With r2SCAN meta-GGA, we obtain for BaPbO2 (space group C2/c) a density ρ of 7.81 g/cm^3, a formation energy ΔEcp relative to the most competing phases of 59 meV atom⁻¹ and an E_coh per atom of 4.67 eV atom⁻¹.
With r²SCAN+rVV10, we obtain for CaPb3Te4 (space group Cmmm) a density ρ of 7.20 g/cm^3, a formation energy ΔEcp relative to the most competing phases of 14 meV atom⁻¹ and an E_coh per atom of 3.53 eV atom⁻¹.
Calculations on sphalerite-type cadmium selenide with r2SCAN meta-GGA yield a density ρ of 5.51 g/cm^3, a formation energy ΔEcp relative to the most competing phases of -415 meV atom⁻¹ and an E_coh per atom of 2.56 eV atom⁻¹. As measured, it has a density of 5.66 g/cm³ (zinc blende). As measured, CdSe (P63mc) has a cohesive energy of 484 kJ/mol (heats of formation).
Calculations on pentaniobium trisilicide (space group I4/mcm) with r2SCAN meta-GGA yield a density ρ of 7.07 g/cm^3, a formation energy ΔEcp relative to the most competing phases of -61 meV atom⁻¹, an E_coh per atom of 6.51 eV atom⁻¹ and a total density of states (TDOS) at EF of 0.37 per eV per atom. Measurements on it find a density of 7.09 g/cm³ (α, tetragonal, X-ray).
Calculations on MnF6 (space group P-1) with r²SCAN+U yield a density ρ of 3.30 g/cm^3 and a formation energy ΔEcp relative to the most competing phases of 157 meV atom⁻¹.
With r²SCAN+U, we obtain for Li5Ni2CoMn2O10 (space group P1) a density ρ of 4.71 g/cm^3 and a formation energy ΔEcp relative to the most competing phases of 18 meV atom⁻¹.
With r2SCAN meta-GGA, we obtain for Mn3Pd5Sn2 (space group R-3m) a density ρ of 9.66 g/cm^3, a formation energy ΔEcp relative to the most competing phases of 17 meV atom⁻¹, an E_coh per atom of 4.19 eV atom⁻¹ and a total density of states (TDOS) at EF of 0.41 per eV per atom.
Calculations on ThHg2Sn (space group I4/mmm) with r2SCAN meta-GGA yield a density ρ of 12.08 g/cm^3, a formation energy ΔEcp relative to the most competing phases of 59 meV atom⁻¹, an E_coh per atom of 2.85 eV atom⁻¹ and a total density of states (TDOS) at EF of 0.58 per eV per atom.
With r2SCAN meta-GGA, we obtain for Li8Fe4O11 (space group P1) a density ρ of 3.62 g/cm^3, a formation energy ΔEcp relative to the most competing phases of 31 meV atom⁻¹ and an E_coh per atom of 4.61 eV atom⁻¹.
Calculations on NaTiF4 (space group Pbcn) with r²SCAN+U+rVV10 yield a density ρ of 3.13 g/cm^3 and a formation energy ΔEcp relative to the most competing phases of -25 meV atom⁻¹.
Calculations on PbMg2Cl6 (space group P-31m) with r2SCAN meta-GGA yield a density ρ of 3.21 g/cm^3, a formation energy ΔEcp relative to the most competing phases of 52 meV atom⁻¹ and an E_coh per atom of 3.42 eV atom⁻¹.
Calculations on CFC-13 (space group Cmc21) with r²SCAN+D4 yield a density ρ of 2.18 g/cm^3 and a formation energy ΔEcp relative to the most competing phases of 18 meV atom⁻¹.
Calculations on TiAu4 (space group I4/m) with r2SCAN meta-GGA yield a density ρ of 16.34 g/cm^3, a formation energy ΔEcp relative to the most competing phases of -12 meV atom⁻¹ and a total density of states (TDOS) at EF of 0.38 per eV per atom.
With r²SCAN+rVV10, we obtain for BeSnSb2 (space group I-42d) a density ρ of 5.54 g/cm^3, a formation energy ΔEcp relative to the most competing phases of -18 meV atom⁻¹ and an E_coh per atom of 3.26 eV atom⁻¹.
Calculations on TiMn (space group Pm-3m) (nonmagnetic calculation) with r2SCAN meta-GGA yield a density ρ of 6.58 g/cm^3, an E_coh per atom of 3.99 eV atom⁻¹ and a total density of states (TDOS) at EF of 0.957 per eV per atom.
Calculations on HfVO4 (space group P2/c) with r²SCAN+U yield a density ρ of 7.90 g/cm^3 and a formation energy ΔEcp relative to the most competing phases of 13 meV atom⁻¹.